Simulation summary

Q: What does r2SCAN give for cubic Laves phase LaRu2?
A: The ρ_calc is 10.01 g/cm³, the ΔE vs. competing phases is 61 meV/atom, the cohesive energy is 5.61 eV atom⁻¹ and the density of states at the Fermi level is 0.95 per eV per atom.

Task: estimate the r2SCAN+rVV10 result for CdIn2I4 (space group I-42m).
Answer: ρ_calc 5.37 g/cm³, ΔE vs. competing phases 37 meV/atom and cohesive energy 2.34 eV atom⁻¹

Q: What does r2SCAN give for Nb3Si2 (space group P4/mbm)?
A: The ρ_calc is 7.01 g/cm³, the ΔE vs. competing phases is 16 meV/atom, the cohesive energy is 6.43 eV atom⁻¹ and the density of states at the Fermi level is 0.66 per eV per atom.

Task: estimate the r2SCAN result for Ca2AcHF6 (space group Imm2).
Answer: ρ_calc 5.25 g/cm³ and cohesive energy 5.34 eV atom⁻¹

Task: estimate the r2SCAN result for SrRe2P2 (space group I4/mmm).
Answer: ρ_calc 9.08 g/cm³, ΔE vs. competing phases 111 meV/atom, cohesive energy 5.30 eV atom⁻¹ and density of states at the Fermi level 0.67 per eV per atom

Task: estimate the PBEsol result for KNb2O5 (space group I-4m2).
Answer: ρ_calc 5.14 g/cm³ and density of states at the Fermi level 0.12 per eV per atom

Q: What does r2SCAN give for LiMg2InS4 (space group P2/m)?
A: The ρ_calc is 3.43 g/cm³, the ΔE vs. competing phases is 67 meV/atom and the cohesive energy is 3.74 eV atom⁻¹.

Q: What does r2SCAN give for BiTiBO5 (space group P21/c)?
A: The ρ_calc is 6.38 g/cm³, the ΔE vs. competing phases is 46 meV/atom and the cohesive energy is 5.87 eV atom⁻¹.

Q: What does r2SCAN+rVV10 give for Cd2SnSe4 (space group I-4)?
A: The ρ_calc is 5.55 g/cm³, the ΔE vs. competing phases is 13 meV/atom and the cohesive energy is 3.01 eV atom⁻¹.

Q: What does r2SCAN+rVV10 give for Mg(OH)F (space group Pnma)?
A: The ρ_calc is 2.83 g/cm³, the ΔE vs. competing phases is -5 meV/atom and the cohesive energy is 4.63 eV atom⁻¹.
As measured, Mg(OH)F (phase not stated) has a density of 2.743 g/cm³ (X-ray density, X-ray cell volume).

Q: What does r2SCAN give for Th2Bi (space group I4/mcm)?
A: The ρ_calc is 11.49 g/cm³, the cohesive energy is 5.18 eV atom⁻¹ and the density of states at the Fermi level is 0.689 per eV per atom.

Q: What does r2SCAN give for NaVWO6 (space group R3) (nonmagnetic calculation)?
A: The ρ_calc is 5.46 g/cm³ and the cohesive energy is 5.78 eV atom⁻¹.

Q: What does r2SCAN give for HfCu2 (space group I4/mmm)?
A: The ρ_calc is 11.40 g/cm³, the ΔE vs. competing phases is 60 meV/atom, the cohesive energy is 4.84 eV atom⁻¹ and the density of states at the Fermi level is 0.47 per eV per atom.

Q: What does optB86b-vdW give for K2Sr2Sb4I3 (space group I4/mmm)?
A: The ρ_calc is 4.83 g/cm³, the ΔE vs. competing phases is 81 meV/atom and the density of states at the Fermi level is 0.26 per eV per atom.

Q: What does r2SCAN give for ScFeIr6 (space group Fm-3m)?
A: The ρ_calc is 18.07 g/cm³, the ΔE vs. competing phases is 57 meV/atom, the cohesive energy is 6.78 eV atom⁻¹ and the density of states at the Fermi level is 0.91 per eV per atom.

Task: estimate the r2SCAN result for V3Ga2Al7 (space group I4/mmm).
Answer: ρ_calc 4.63 g/cm³, ΔE vs. competing phases 14 meV/atom, cohesive energy 4.04 eV atom⁻¹ and density of states at the Fermi level 0.19 per eV per atom